According to DFT (PBEsol), BeZn$_3$TeS$_3$ in Cm, no. 8 has a longitudinal acoustic velocity (polycrystalline average) of 5.179 km/s, a transverse sound velocity v$_t$ of the polycrystalline aggregate of 2.830 km/s and a Debye temperature derived from elastic moduli of 347.9 K.
According to DFT (PBEsol), InAlPSb in P$\bar{4}$m2, no. 115 has a B$_0$ of 60 GPa.
At the HSE06+BSE level, CaSc$_2$ZrO$_6$ in R3, no. 146 (+3.6% shear deformation between [11$\bar{2}$0] and [0001]) shows a lowest direct exciton binding energy of 0.886 eV, an optical gap (lowest bright exciton) of 5.292 eV and a RI at 589 nm (incl. excitons) of 2.132.
According to DFT (PBEsol), Li$_2$InAlS$_2$Se$_2$ in P1, no. 1 (remark: without LO-TO splitting) has a highest phonon wavenumber at q = 0 (without LO–TO splitting) of 421 cm⁻¹.
According to PET-OMat-S (machine-learned potential), Cs5CuO2Te in P4/mmm has a volume per atom of 39 Å3/atom.
At the DFT (PBEsol) level, Ta$_2$N (tantalum heminitride) in P6$_3$/mmc, no. 194 (lattice fixed to that of Mo$_2$N) shows a density of states within about 0.2 eV of the Fermi energy of 0.426 states/eV per atom.
According to HISS, MgPd5 in Cmmm (at 4.5 GPa) has a min. optical phonon freq. at Γ (imag. as negative) of 118.1 cm⁻¹.
At the rVV10 level, h-boron nitride in P6$_3$/mmc, no. 194 (+1.5% shear deformation between [11$\bar{2}$0] and [1$\bar{1}$00]) shows a calculated energy band gap of 4.1 eV. Experiment gives unstrained BN (hexagonal, P63/mmc) a band gap of 6.4 eV (approximate).
According to DFT (LDA), CdGaAlSTeSe$_2$ in P1, no. 1 has a calculated energy band gap of 1.5 eV.
According to HISS+SOC, Zr$_2$CO in R$\bar{3}$m, no. 166 (-0.5% [0001] uniaxial strain) has a volume per atom of 12 Å3/atom.
According to DFT (r2SCAN), NaAgLiSb in P6$_3$mc, no. 186 (+0.5% equibiaxial strain in (0001)) has an a-axis length of 4.832 Å, a lattice constant c of 8.779 Å, a calculated density of 4.857 g/cm3, a mean nearest-neighbour distance of 2.870 Å, a minimum first-shell distance around Na of 2.900 Å and a longest Na bond length in the first coordination shell of 3.698 Å.
According to PET-OMat-S (machine-learned potential), PdPt2Sb2 in R-3m (+2% uniaxial strain along [1-100], other dimensions held) has a min. optical phonon freq. at Γ (imag. as negative) of 49.47 cm⁻¹.